At the DD-PBE0 on HSE06 geometries level, Ag on Si's site in 3C-SiC [F-43m] (3C polytype, charge 0, spin 3/2, about Td symmetry, nucleus: Si with 4 C at 1.89 Å, 4.36 Å from the atom with the most spin, mean of 6 alike) (remark: the isotropic part lacks core polarization) shows a Fermi-contact hyperfine coupling a for silicon-29 of 0.47 MHz and an anisotropic ²⁹Si hyperfine constant b (A∥ = a + 2b) of -0.11 MHz.